Calculated properties

* Ba$_{3}$SrIr$_{2}$O$_{9}$ (space group P-3m1): HSE06 magnetic moment 0.3 μB/atom
* MnCuGa (space group P-6m2), (11-20) slab, 10.2-Å-thick slab: BEEF-vdW magnetic moment 1.1 μB/atom
* VSnS$_{2}$Se$_{2}$ (space group P2/m), nanosheet, layer count 2: MS0 (remark: doubtful: the cells may differ in a second way, such as a distortion that only some of them made, so their differences needn't come from the stated change) magnetic moment 0.1 μB/atom
* NbRhCoGa (space group F-43m), (110) surface, 10.7 Å film: r²SCAN magnetic moment 0.3 μB/atom